Computed values

When monoclinic (P21/c) ZrO2 with La on 6.25% of the cation sites and compensating vacancies on 1.56% of the O sites (clamped to the polar phase's (111) plane at 0% biaxial strain, in its own lowest orientation, one quasi-random Zr30La2O63 cell) is calculated with HSE06 on r2SCAN+rVV10 geometries (remark: not checked against measurements; the monoclinic phase is strongly distorted), the energy relative to the polar Pca21 film is 66.1 meV per formula unit.